Computed values

HfAu5Al (space group P4/mmm) / DFT-PBEsol / elastic constant C<sub>33</sub> 191.2 GPa / elastic constant C<sub>44</sub> 35.03 GPa / VRH Poisson's ratio 0.409 / polycrystalline longitudinal sound velocity 3.446 km s⁻¹ / isotropic aggregate V<sub>S</sub> 1.354 km s⁻¹ / θ<sub>D</sub> from the mean sound velocity 174.6 K
La<sub>2</sub>CoNiS<sub>6</sub> (space group #148) / DFT-PBEsol / elastic constant C<sub>33</sub> 136.4 GPa / elastic constant C<sub>44</sub> 21.86 GPa / VRH Poisson's ratio 0.409 / polycrystalline longitudinal sound velocity 4.960 km s⁻¹ / isotropic aggregate V<sub>S</sub> 1.949 km s⁻¹ / θ<sub>D</sub> from the mean sound velocity 251.7 K
Ir<sub>5</sub>Cu (space group #123) / DFT-PBEsol / elastic constant C<sub>33</sub> 443.4 GPa / elastic constant C<sub>44</sub> 208.1 GPa / directionally averaged bare plasma frequency 7.425 eV / intraband plasma energy for polarisation parallel to the basal plane 7.924 eV / Drude ħω_p (c-axis component) 6.309 eV / orientation-averaged ρλ product 5.455 10⁻¹⁶ Ω m²
Ti<sub>4</sub>C<sub>2</sub>SSe (space group #187) / DFT-PBEsol / elastic constant C<sub>33</sub> 360.1 GPa / elastic constant C<sub>44</sub> 166.6 GPa / VRH Poisson's ratio 0.202 / polycrystalline longitudinal sound velocity 8.287 km s⁻¹ / isotropic aggregate V<sub>S</sub> 5.063 km s⁻¹ / θ<sub>D</sub> from the mean sound velocity 716.2 K
AlMo7 (space group P4/mmm) / DFT-HSE06 / elastic constant C<sub>33</sub> 399.7 GPa / elastic constant C<sub>44</sub> 111.3 GPa / VRH Poisson's ratio 0.302 / polycrystalline longitudinal sound velocity 6.582 km s⁻¹ / isotropic aggregate V<sub>S</sub> 3.506 km s⁻¹ / θ<sub>D</sub> from the mean sound velocity 469.8 K
ZrRuC (space group #189) / DFT-PBEsol / elastic constant C<sub>33</sub> 423.7 GPa / elastic constant C<sub>44</sub> 149.6 GPa / VRH Poisson's ratio 0.282 / polycrystalline longitudinal sound velocity 7.025 km s⁻¹ / isotropic aggregate V<sub>S</sub> 3.873 km s⁻¹ / θ<sub>D</sub> from the mean sound velocity 555.8 K
BaMgSiSn2 (space group I-4m2) / DFT-HSE06 / elastic constant C<sub>33</sub> 57.06 GPa / elastic constant C<sub>44</sub> 9.80 GPa / VRH Poisson's ratio 0.369 / polycrystalline longitudinal sound velocity 3.418 km s⁻¹ / isotropic aggregate V<sub>S</sub> 1.558 km s⁻¹ / θ<sub>D</sub> from the mean sound velocity 170.9 K
Ta<sub>6</sub>As<sub>5</sub>P (space group #189) / DFT-HSE06 / elastic constant C<sub>33</sub> 412.8 GPa / elastic constant C<sub>44</sub> 202.4 GPa / VRH Poisson's ratio 0.240 / polycrystalline longitudinal sound velocity 5.436 km s⁻¹ / isotropic aggregate V<sub>S</sub> 3.177 km s⁻¹ / θ<sub>D</sub> from the mean sound velocity 408.6 K
BaCaZn2Sn2 (space group P-3m1) / DFT-PBEsol / elastic constant C<sub>33</sub> 44.10 GPa / elastic constant C<sub>44</sub> 33.75 GPa / directionally averaged bare plasma frequency 2.882 eV / intraband plasma energy for polarisation parallel to the basal plane 3.063 eV / orientation-averaged ρλ product 39.40 10⁻¹⁶ Ω m² / basal-plane resistivity scaling figure of merit (ρ<sub>0λ</sub>) 36.70 10⁻¹⁶ Ω m²
ZrTaAg (space group #129) / DFT-PBEsol / elastic constant C<sub>33</sub> 183.4 GPa / elastic constant C<sub>44</sub> 72.03 GPa / directionally averaged bare plasma frequency 4.810 eV / intraband plasma energy for polarisation parallel to the basal plane 5.144 eV / Drude ħω_p (c-axis component) 4.060 eV / orientation-averaged ρλ product 9.707 10⁻¹⁶ Ω m²
Sc<sub>4</sub>AuAg<sub>3</sub> (space group #123) / DFT-PBEsol / elastic constant C<sub>33</sub> 129.6 GPa / elastic constant C<sub>44</sub> 50.44 GPa / VRH Poisson's ratio 0.330 / polycrystalline longitudinal sound velocity 4.425 km s⁻¹ / isotropic aggregate V<sub>S</sub> 2.230 km s⁻¹ / θ<sub>D</sub> from the mean sound velocity 277.9 K
BaSnSb<sub>2</sub>O<sub>8</sub> (space group #164) / PBEsol+D3(BJ) / elastic constant C<sub>33</sub> 94.41 GPa / elastic constant C<sub>44</sub> 9.89 GPa / VRH Poisson's ratio 0.368 / polycrystalline longitudinal sound velocity 4.224 km s⁻¹ / isotropic aggregate V<sub>S</sub> 1.930 km s⁻¹ / θ<sub>D</sub> from the mean sound velocity 250.4 K
Ru3AlNi2 (space group P3m1) / DFT-PBEsol / elastic constant C<sub>33</sub> 450.6 GPa / elastic constant C<sub>44</sub> 106.5 GPa / VRH Poisson's ratio 0.286 / polycrystalline longitudinal sound velocity 6.519 km s⁻¹ / isotropic aggregate V<sub>S</sub> 3.570 km s⁻¹ / θ<sub>D</sub> from the mean sound velocity 510.1 K
K<sub>2</sub>AgIrH<sub>6</sub> (space group #164) / rev-vdW-DF2 / elastic constant C<sub>33</sub> 131.7 GPa / elastic constant C<sub>44</sub> 3.66 GPa / VRH Poisson's ratio 0.283
Y<sub>2</sub>Pt<sub>3</sub>RhAl<sub>2</sub> (space group #156) / DFT-PBEsol / elastic constant C<sub>33</sub> 188.0 GPa / elastic constant C<sub>44</sub> 54.39 GPa / VRH Poisson's ratio 0.341 / polycrystalline longitudinal sound velocity 4.400 km s⁻¹ / isotropic aggregate V<sub>S</sub> 2.163 km s⁻¹ / θ<sub>D</sub> from the mean sound velocity 275.7 K
SrLa<sub>2</sub>AlN (space group #123) / DFT-HSE06 / elastic constant C<sub>33</sub> 107.5 GPa / elastic constant C<sub>44</sub> 41.88 GPa / VRH Poisson's ratio 0.217 / polycrystalline longitudinal sound velocity 4.868 km s⁻¹ / isotropic aggregate V<sub>S</sub> 2.927 km s⁻¹ / θ<sub>D</sub> from the mean sound velocity 320.9 K
BaZn3Al (space group I4mm) / DFT-PBEsol / elastic constant C<sub>33</sub> 63.89 GPa / elastic constant C<sub>44</sub> 28.05 GPa / directionally averaged bare plasma frequency 4.861 eV / intraband plasma energy for polarisation parallel to the basal plane 4.870 eV / Drude ħω_p (c-axis component) 4.843 eV / orientation-averaged ρλ product 13.15 10⁻¹⁶ Ω m²
BaLuO6Cl (space group P312) / DFT-PBEsol / elastic constant C<sub>33</sub> 98.01 GPa / elastic constant C<sub>44</sub> 30.70 GPa / VRH Poisson's ratio 0.332 / polycrystalline longitudinal sound velocity 4.868 km s⁻¹ / isotropic aggregate V<sub>S</sub> 2.444 km s⁻¹ / θ<sub>D</sub> from the mean sound velocity 334.6 K
Y2NiIn (space group P4/mmm) / DFT-PBEsol / elastic constant C<sub>33</sub> 105.3 GPa / elastic constant C<sub>44</sub> 37.94 GPa / directionally averaged bare plasma frequency 4.646 eV / intraband plasma energy for polarisation parallel to the basal plane 4.634 eV / Drude ħω_p (c-axis component) 4.668 eV / orientation-averaged ρλ product 13.22 10⁻¹⁶ Ω m²
Ti<sub>2</sub>Nb<sub>5</sub> (space group #166) / DFT-PBEsol / elastic constant C<sub>33</sub> 211.0 GPa / elastic constant C<sub>44</sub> 42.19 GPa / VRH Poisson's ratio 0.389 / polycrystalline longitudinal sound velocity 5.266 km s⁻¹ / isotropic aggregate V<sub>S</sub> 2.243 km s⁻¹ / θ<sub>D</sub> from the mean sound velocity 292.5 K
KRb2YI6 (space group R-3, no. 148) / DFT-PBEsol / elastic constant C<sub>33</sub> 10.45 GPa / elastic constant C<sub>44</sub> 3.31 GPa / maximum zone-centre vibrational frequency of the computational cell 159.5 cm-1 / E<sub>mix</sub> (ref. Rb<sub>3</sub>YI<sub>6</sub> and K<sub>3</sub>YI<sub>6</sub>, both R-3) -3.887 meV per atom / VRH Poisson's ratio 0.362 / polycrystalline longitudinal sound velocity 1.934 km s⁻¹
TiNiCuSi<sub>2</sub> (space group #119) / DFT-PBEsol / elastic constant C<sub>33</sub> 298.0 GPa / elastic constant C<sub>44</sub> 78.21 GPa / directionally averaged bare plasma frequency 4.060 eV / intraband plasma energy for polarisation parallel to the basal plane 4.099 eV / Drude ħω_p (c-axis component) 3.980 eV / orientation-averaged ρλ product 13.69 10⁻¹⁶ Ω m²
TaNiCuSi<sub>2</sub> (space group #119) / DFT-HSE06 / elastic constant C<sub>33</sub> 297.3 GPa / elastic constant C<sub>44</sub> 90.39 GPa / VRH Poisson's ratio 0.331 / polycrystalline longitudinal sound velocity 5.734 km s⁻¹ / isotropic aggregate V<sub>S</sub> 2.883 km s⁻¹ / θ<sub>D</sub> from the mean sound velocity 409.9 K
Hf<sub>2</sub>Ti<sub>2</sub>C<sub>3</sub> (space group #139) / DFT-PBEsol / elastic constant C<sub>33</sub> 379.3 GPa / elastic constant C<sub>44</sub> 124.3 GPa / VRH Poisson's ratio 0.228 / polycrystalline longitudinal sound velocity 6.542 km s⁻¹ / isotropic aggregate V<sub>S</sub> 3.885 km s⁻¹ / θ<sub>D</sub> from the mean sound velocity 548.8 K
BaAgP (space group P-6m2) / DFT-r2SCAN / elastic constant C<sub>33</sub> 94.16 GPa / elastic constant C<sub>44</sub> 26.05 GPa / VRH Poisson's ratio 0.250 / polycrystalline longitudinal sound velocity 4.154 km s⁻¹ / isotropic aggregate V<sub>S</sub> 2.399 km s⁻¹ / θ<sub>D</sub> from the mean sound velocity 267.1 K
MgPd<sub>3</sub>Cu<sub>2</sub> (space group #164) / DFT-PBEsol / elastic constant C<sub>33</sub> 285.3 GPa / elastic constant C<sub>44</sub> 47.31 GPa / VRH Poisson's ratio 0.340 / polycrystalline longitudinal sound velocity 4.890 km s⁻¹ / isotropic aggregate V<sub>S</sub> 2.406 km s⁻¹ / θ<sub>D</sub> from the mean sound velocity 336.7 K
Nb<sub>2</sub>WMo<sub>2</sub> (space group #139) / DFT-PBEsol / elastic constant C<sub>33</sub> 422.3 GPa / elastic constant C<sub>44</sub> 81.52 GPa / directionally averaged bare plasma frequency 7.622 eV / intraband plasma energy for polarisation parallel to the basal plane 7.881 eV / Drude ħω_p (c-axis component) 7.073 eV / orientation-averaged ρλ product 7.127 10⁻¹⁶ Ω m²
TiTaV<sub>2</sub>Ge<sub>2</sub> (space group #99) / DFT-PBEsol / elastic constant C<sub>33</sub> 365.8 GPa / elastic constant C<sub>44</sub> 68.92 GPa / directionally averaged bare plasma frequency 3.695 eV / intraband plasma energy for polarisation parallel to the basal plane 3.998 eV / Drude ħω_p (c-axis component) 2.999 eV / orientation-averaged ρλ product 15.11 10⁻¹⁶ Ω m²
V<sub>3</sub>Mo<sub>3</sub>Ge<sub>2</sub> (space group #155) / DFT-PBEsol / elastic constant C<sub>33</sub> 388.7 GPa / elastic constant C<sub>44</sub> 136.1 GPa / VRH Poisson's ratio 0.270 / polycrystalline longitudinal sound velocity 6.762 km s⁻¹ / isotropic aggregate V<sub>S</sub> 3.797 km s⁻¹ / θ<sub>D</sub> from the mean sound velocity 524.0 K
BiSbAs<sub>2</sub> (space group #160) / HSE06+D3(BJ) / elastic constant C<sub>33</sub> 57.15 GPa / elastic constant C<sub>44</sub> 18.20 GPa / VRH Poisson's ratio 0.249
MoTi<sub>4</sub>C<sub>5</sub> (space group #87) / DFT-PBEsol / elastic constant C<sub>33</sub> 641.1 GPa / elastic constant C<sub>44</sub> 188.5 GPa / VRH Poisson's ratio 0.206 / polycrystalline longitudinal sound velocity 9.923 km s⁻¹ / isotropic aggregate V<sub>S</sub> 6.039 km s⁻¹ / θ<sub>D</sub> from the mean sound velocity 925.5 K
V<sub>3</sub>WRu<sub>2</sub> (space group #123) / DFT-PBEsol / elastic constant C<sub>33</sub> 447.7 GPa / elastic constant C<sub>44</sub> 104.1 GPa / directionally averaged bare plasma frequency 3.902 eV / intraband plasma energy for polarisation parallel to the basal plane 4.089 eV / Drude ħω_p (c-axis component) 3.500 eV / orientation-averaged ρλ product 10.97 10⁻¹⁶ Ω m²